Calculated properties

## OH-terminated amorphous Al2O3 (7.2 OH nm⁻²), full inhibitor layer of butylphosphonic acid (bound by BuPO3H2 + OH* → PC4H10O3* + H2O), 5.4 molecules per nm² in a 1.11 nm² surface cell
r²SCAN+rVV10 results
remark: this method missed its lab check on layers' densities and losses; one patch of a glass that a learned potential made; the slab has a lower form
mean reaction energy per molecule: -1.20 eV
reaction energy of putting back the most weakly held molecule: -1.30 eV

## OH-terminated amorphous HfO2 (6.7 OH nm⁻²), full inhibitor layer of butanoic acid (bound by nPrCOOH + OH* → C4H7O2* + H2O), 5.0 molecules per nm² in a 1.19 nm² surface cell
r²SCAN+rVV10 results
remark: this method missed its lab check on layers' densities and losses; one patch of a glass that a learned potential made
mean reaction energy per molecule: -0.67 eV
reaction energy of putting back the most weakly held molecule: -0.18 eV

## bare TiN(100), full inhibitor layer of methanethiol (bound by MeSH → CH3S* + ½ H2), 1.78 nm² cell, 6.2 molecules per nm²
optB88-vdW//r²SCAN+rVV10 results
remark: r2SCAN+rVV10 missed its lab check on layers' densities and losses; its electronic state is in doubt
mean reaction energy per molecule: -1.17 eV
reaction energy of putting back the most weakly held molecule: -0.64 eV

## clean Mo(110) surface, full inhibitor layer of bis(dimethylamino)dimethylsilane (bound by SiMe2(NMe2)2 → SiC6H17N2* + ½ H2), 2.0 molecules per nm² in a 1.54 nm² surface cell
rev-vdW-DF2//r²SCAN+rVV10 results
remark: r2SCAN+rVV10 missed its lab check on layers' densities and losses; the full layer is bonded otherwise than a lone molecule
mean reaction energy per molecule: -1.24 eV
reaction energy of putting back the most weakly held molecule: -0.59 eV

## clean Ru(0001) surface, full inhibitor layer of benzoic acid (bound by PhCOOH → C7H5O2* + ½ H2), 1.9 molecules per nm² in a 1.57 nm² surface cell
RPBE//r²SCAN+rVV10 results
remark: r2SCAN+rVV10 missed its lab check on layers' densities and losses
mean reaction energy per molecule: -0.56 eV
reaction energy of putting back the most weakly held molecule: -0.45 eV

## amorphous SiO2 with 4.1 OH per nm², full inhibitor layer of imidazole (bound by imidazole → imidazole*), 1.45 nm² cell, 4.8 molecules per nm²
ωB97M-V//r²SCAN+rVV10 results
remark: r2SCAN+rVV10 missed its lab check on layers' densities and losses; one patch of a glass that a learned potential made; the slab has a lower form; this layer may not form
mean reaction energy per molecule: -0.98 eV
reaction energy of putting back the most weakly held molecule: -0.85 eV

## bare Cu(111), full inhibitor layer of trichloro(propyl)silane (bound by Si(nPr)Cl3 → SiC3H7Cl2* + Cl*), 1.48 nm² cell, 2.0 molecules per nm²
rev-vdW-DF2//r²SCAN+rVV10 results
remark: r2SCAN+rVV10 missed its lab check on layers' densities and losses
mean reaction energy per molecule: -1.11 eV
reaction energy of putting back the most weakly held molecule: -1.16 eV

## bare W(110), full inhibitor layer of butylamine (bound by BuNH2 → C4H10N* + ½ H2), 1.48 nm² cell, 6.1 molecules per nm²
optB88-vdW//r²SCAN+rVV10 results
remark: r2SCAN+rVV10 missed its lab check on layers' densities and losses; this form may be reached only by further steps
mean reaction energy per molecule: -1.62 eV
reaction energy of putting back the most weakly held molecule: -1.13 eV

## amorphous Si3N4 with 4.3 NH2 and 4.3 NH per nm², full inhibitor layer of pinacolborane (bound by HBpin + H* → BC6H12O2* + H2), 1.16 nm² cell, 1.7 molecules per nm²
optB88-vdW//r²SCAN+rVV10 results
remark: r2SCAN+rVV10 missed its lab check on layers' densities and losses; one patch of a glass that a learned potential made; the slab has a lower form
mean reaction energy per molecule: -1.38 eV
reaction energy of putting back the most weakly held molecule: -1.43 eV

## OH-terminated amorphous Ta2O5 (4.7 OH nm⁻²), full inhibitor layer of butylphosphonic acid (bound by BuPO3H2 + OH* → PC4H10O3* + H2O), 4.7 molecules per nm² in a 1.27 nm² surface cell
HSE06-D3(BJ)//r²SCAN+rVV10 results
remark: r2SCAN+rVV10 missed its lab check on layers' densities and losses; one patch of a glass that a learned potential made; sensitive to the site; the slab has a lower form
mean reaction energy per molecule: -1.33 eV
reaction energy of putting back the most weakly held molecule: -1.08 eV

## clean C54-TiSi2(001) surface, full inhibitor layer of 3-hexyne (bound by hexyne → C6H9* + H*), 2.6 molecules per nm² in a 1.57 nm² surface cell
optB88-vdW//r²SCAN+rVV10 results
remark: r2SCAN+rVV10 missed its lab check on layers' densities and losses; the slab has a lower form
mean reaction energy per molecule: -2.23 eV
reaction energy of putting back the most weakly held molecule: -2.37 eV

## wurtzite CoO(0001) with 5.7 bridging OH per nm² (a model of cobalt's native oxide), full inhibitor layer of (dimethylamino)trimethylsilane (bound by SiMe3(NMe2) + H* → SiC3H9* + C2H7N), 1.40 nm² cell, 2.8 molecules per nm²
rev-vdW-DF2//r²SCAN+rVV10 results
remark: r2SCAN+rVV10 missed its lab check on layers' densities and losses; this layer may not form; this method nearly closes the oxide's gap
mean reaction energy per molecule: -0.85 eV
reaction energy of putting back the most weakly held molecule: -1.05 eV